When Sc2SeTe2 (space group R-3m) is calculated with PBE+D3(BJ), the DOS within ~0.2 eV of EF is 0.116 states/eV per atom.
We ran RPBE on the (010) surface of Ti3SeS2 (space group Cm) (9.8 Å thick layer) and found that its DOS within ~0.2 eV of EF is 0.729 states/eV per atom.
When hafnium tantalum selenide (HfTaSe4) (space group P2/m) is calculated with DFT-PBEsol, the DOS within ~0.2 eV of EF is 0.341 states/eV per atom.
When Lu4IrCuZn2 intermetallic (space group R-3m) is calculated with DFT-r2SCAN (remark: doubtful), the DOS within ~0.2 eV of EF is 0.382 states/eV per atom.
When the (001) surface of TaW2 (space group Fmmm) (20.3 Å film) is calculated with WC, the DOS within ~0.2 eV of EF is 0.533 states/eV per atom.
When the (001) surface of CoAl6 intermetallic (space group C2/m) (19.0 Å thick layer) is calculated with DFT-r2SCAN, the DOS within ~0.2 eV of EF is 0.452 states/eV per atom.
We ran DFT-PBEsol on the (10-10) surface of AuCdSn2 intermetallic (space group P-3m1) (15.6 Å thick layer) and found that its DOS within ~0.2 eV of EF is 0.376 states/eV per atom.
When the (001) surface of rock-salt ZrN (space group Fm-3m) (6.8 Å film) is calculated with WC, the DOS within ~0.2 eV of EF is 0.311 states/eV per atom.
When HfN (space group P63/mmc) is calculated with DFT (LDA), the DOS within ~0.2 eV of EF is 0.264 states/eV per atom.
When the (100) surface of CeCo2Si2 (space group I4/mmm) (5.8 Å film) is calculated with DFT-PBE (remark: doubtful), the DOS within ~0.2 eV of EF is 1.888 states/eV per atom.
When the (11-20) surface of TiCu (space group P-6m2) (6.8 Å film) is calculated with DFT-PBE, the DOS within ~0.2 eV of EF is 1.298 states/eV per atom.
We ran DFT-PBEsol on a slab model of the (10-10) surface of Ag (approx. thickness 10 Å, Cu instead of the outermost Ag) and found that its DOS within ~0.2 eV of EF is 0.300 states/eV per atom.
We ran DFT (LDA) on the (001) surface of Pt2Mo-type VNi2 (space group Immm) (11.3 Å thick layer) and found that its DOS within ~0.2 eV of EF is 1.195 states/eV per atom.
When NiAs-type CrSb (space group P63/mmc) is calculated with WC, the DOS within ~0.2 eV of EF is 0.584 states/eV per atom, the mean Fermi velocity ⟨vF⟩ is 4.495 10⁵ m/s, the spin polarisation of the electronic states near the Fermi level is 24.61 % and the largest atomic spin magnetic moment is 2.601 μ_B. As measured, it has an ordered moment of 2.7 μB (B8_1 (NiAs type), for Cr, given as 2S, below Neel point, neutron diffraction).
When Pt3SSe5 (space group Cm) is calculated with PBE+D3(BJ), the DOS within ~0.2 eV of EF is 0.208 states/eV per atom.
We ran DFT-PBEsol on the (100) surface of AgCuIn4 intermetallic (space group I422) (6.8 Å thick layer) and found that its DOS within ~0.2 eV of EF is 0.397 states/eV per atom.
We ran DFT-PBEsol on a slab model of the (10-10) surface of CsY intermetallic (roughly 8 angstroms thick) and found that its DOS within ~0.2 eV of EF is 1.761 states/eV per atom.
We ran WC on the (110) surface of Li2AuGa intermetallic (space group F-43m) (4.4 Å thick layer) and found that its DOS within ~0.2 eV of EF is 0.267 states/eV per atom.
We ran optB86b-vdW on the (110) surface of TiGeSi (space group F222) (8.4 Å thick layer) and found that its DOS within ~0.2 eV of EF is 0.568 states/eV per atom.
When the (110) surface of ZrTiSi4 (space group F222) (6.4 Å film) is calculated with WC, the DOS within ~0.2 eV of EF is 0.537 states/eV per atom.
We ran DFT (LDA) on titanium silicide (TiSi) (space group Cmmm) and found that its DOS within ~0.2 eV of EF is 0.541 states/eV per atom.
When the (100) surface of Au5CuSn6 intermetallic (space group C2/m) (13.2 Å thick layer) is calculated with DFT-PBEsol, the DOS within ~0.2 eV of EF is 0.439 states/eV per atom.
We ran DFT-PBEsol on the (110) surface of Fe (space group Fm-3m) (10.8 Å thick layer) (remark: doubtful) and found that its DOS within ~0.2 eV of EF is 1.838 states/eV per atom.
When a slab model of the (110) surface of niobium carbide (NbC) (approx. thickness 13 Å, W instead of the outermost Nb) is calculated with WC, the DOS within ~0.2 eV of EF is 0.384 states/eV per atom.
We ran DFT-PBEsol on the (10-10) surface of BaMoS3 (space group P63/mmc) (5.8 Å film) and found that its DOS within ~0.2 eV of EF is 0.496 states/eV per atom, its spin polarisation of the electronic states near the Fermi level is 71.23 % and its largest atomic spin magnetic moment is 0.868 μ_B.
When a slab model of the (001) surface of lutetium nitride (LuN) (approx. thickness 10 Å, Ti instead of the outermost Lu) is calculated with PW91, the DOS within ~0.2 eV of EF is 0.326 states/eV per atom.
We ran DFT (LDA) on the (110) surface of WGeSi (space group I4mm) (11.6 Å thick layer) and found that its DOS within ~0.2 eV of EF is 0.611 states/eV per atom.
When WPb2 intermetallic (space group P6_222) is calculated with AM05, the DOS within ~0.2 eV of EF is 0.594 states/eV per atom.
We ran DFT-PBEsol on the (101) surface of nickel boride (Ni2B) (space group I4/mcm) (8.0 Å thick layer) and found that its DOS within ~0.2 eV of EF is 0.615 states/eV per atom.
When monoclinic WP2 is calculated with DFT-PBE, the DOS within ~0.2 eV of EF is 0.264 states/eV per atom.
When Ti2NbCN2 (space group P-3m1) is calculated with DFT-PBE, the DOS within ~0.2 eV of EF is 0.373 states/eV per atom.
We ran DFT-PBE on the (001) surface of Pt (space group Fm-3m) (17.9 Å thick layer) and found that its DOS within ~0.2 eV of EF is 1.935 states/eV per atom.